Computed values

Compound  Case  Method  Remark  Ge 2p binding energy shift referenced to the average in the interior of defect-free Si0.5Ge0.5 [eV]
pseudomorphic Si0.5Ge0.5 on Si(001)  Ge atom (bonded to 2 Si at 2.41 to 2.49 Å and 1 Ge at 2.47 Å; 2.0 Å from the defect's centre; 6.2 Å into the Si0.5Ge0.5 from the interface) at a Ge vacancy (charge -1; spin moment 1 μB; 4.9 Å into the Si0.5Ge0.5 from the interface) in a stack  PBEsol ΔSCF on HSE06 geometries  atoms' shifts narrowly missed their lab check; one small model of the interface; the mean of any spin-split line  -0.72